Computed values

| Formula | Space group | System | experiment | Method | Remark | Result |
|---|---|---|---|---|---|---|
| hexagonal CsZnP | P6_3/mmc | - | - | DFT-r2SCAN | - | formation energy -0.5 eV per atom |
| monoclinic Sr4Sn2RuO10 | P2_1/c | - | - | DFT-r2SCAN | the magnetic order is undecided | magnetic moment 0.1 μB per atom |
| orthorhombic YZrPd2 | Amm2 | - | - | derived from r2SCAN, and from the RPA on the lowest face (on RPBE's orbitals, with r2SCAN's relaxation) | - | ratio of shear modulus times atomic spacing to surface energy by the RPA 5.2 |
| orthorhombic NbMnCo | Imma | (100) face | - | DFT-r2SCAN | - | surface energy 2.6 J/m² |
| cubic Hf4BN3 | Pm-3m | neutral vacant N site | - | DFT-r2SCAN | - | change of the net moment by a vacancy 0.00 μB |
| tetragonal Cu2SnBr5 | I4/m | - | - | DFT-r2SCAN | - | volume 28 Å³ per atom |
| cubic Zr2N | Fd-3m | - | - | DFT-r2SCAN | - | density 6.69 g/cm³; energy above competing phases 96 meV/atom; cohesive energy 6.67 eV/atom; states at Fermi level 0.88 per eV per atom |
| monoclinic zirconium tungstate | P2_1/m | - | - | G0W0@r2SCAN (with r2SCAN's spin-orbit coupling added) | - | calculated least direct gap by G0W0 with spin-orbit coupling 4.12 eV; calculated excess of the least direct gap over the band gap by G0W0 with spin-orbit coupling 1.01 eV |
| orthorhombic Ba3Ge4Te | Pnma | - | - | r2SCAN+rVV10 | - | volume 34 Å³ per atom |
| rhombohedral ordered K0.5Na0.5MgH3 | R32 | - | - | DFT-r2SCAN | - | magnetic moment 0.0 μB per atom |
| triclinic aluminum phosphate | P-1 | - | AlPO4 (berlinite (α-quartz type), P3121): density 2.618 g/cm³ (298 K, X-ray diffraction) | r2SCAN+U+rVV10 | - | density 2.43 g/cm³ |
| tetragonal HfTaPt2Ga2 | P-4m2 | - | - | a learned potential, on a structure that the potential relaxed and DFT didn't | - | volume by a learned potential, on a structure that it relaxed and DFT didn't 18.62 Å³ per atom; formation energy by a learned potential, on a structure that it relaxed and DFT didn't -0.731 eV per atom; energy above rivals by a learned potential, on a structure that it relaxed and DFT didn't 93 meV per atom |
| Ba2BeO3 | C2/m | - | - | TASK | - | calculated excess of the least direct gap over the band gap in TASK 0.07 eV |
| trigonal KZr10O2N9 | P-3m1 | nonmagnetic calculation | - | DFT-r2SCAN | - | formation energy -2.1 eV per atom |
| monoclinic vanadyl sulfate | Cc | - | - | r2SCAN+U+rVV10 | - | calculated band gap 1.3 eV |
| Sr16CuHf15O45F3 | P1 | - | - | DFT-r2SCAN | - | calculated band gap 2.0 eV |
| HgBe3Te4 | P63mc | (10-10) surface | - | r2SCAN+rVV10 | - | surface energy 0.4 J/m² |
| monoclinic Sr2CuPaO6 | P2_1/c | - | - | DFT-r2SCAN | - | formation energy -2.8 eV per atom |
| hexagonal Zr2TaAlC2 | P6_3/mmc | (10-10) face | - | DFT-r2SCAN | - | work function 3.6 eV |
| CuCoO2 delafossite | - | - | - | two-component LDA | - | positron lifetime in the perfect crystal 128 ps |
| cubic Sc3Se3S | I4_132 | - | - | DFT-r2SCAN | - | magnetic moment 0.0 μB per atom |
| PbAl4O7 | C2/c | - | - | DFT-r2SCAN | - | magnetic moment 0.0 μB per atom |
| trigonal aluminum | P-3m1 | nonmagnetic calculation | - | DFT-r2SCAN | - | formation energy 0.1 eV per atom |
| Nd5NSe4 | R-3m | (10-110) surface | - | DFT-r2SCAN | - | adsorption energy of whole NH3 in r2SCAN -0.83 eV |
| orthorhombic Ti2Fe2Ru2AlSiH | Pmmm | - | - | DFT-r2SCAN | - | calculated band gap 0.0 eV |
| Ca2Nd2Mn2O9 | P321 | ion: Cu, by: interstitial, directions: 1 | - | HSE06 (on a learned potential's structures, which DFT didn't relax again where its forces were small, with any size correction from that potential's own relaxations, and in HSE06's lattice) | - | migration barrier for interstitial Cu along the easiest path, by HSE06 2.88 eV |
| orthorhombic Ca2MoO4 | Pbam | - | - | DFT-HSE06 | - | volume 13 Å³ per atom |
| triclinic LiMn2(PO4)2·2H2O | P1 | - | - | r2SCAN+U | - | largest atomic moment 4.24 μB; magnetisation 0.00 T; lead of parallel spins over the best other order -7 meV per magnetic atom |
| trigonal Mn2AlC | P-3m1 | - | - | DFT-r2SCAN | - | formation energy -0.1 eV per atom |
| trigonal W9Si18N36F | P3m1 | - | - | DFT-r2SCAN | - | density 5.82 g/cm³; cohesive energy 6.27 eV/atom; states at Fermi level 0.055 per eV per atom |
| potassium graphite (KC8) | - | - | - | r2SCAN+rVV10 | - | bulk modulus 113 GPa |
| trigonal YbMg2N2 | P-3m1 | neutral vacant N site, at the N-rich extreme | - | DFT-r2SCAN | - | formation energy 4.3 eV |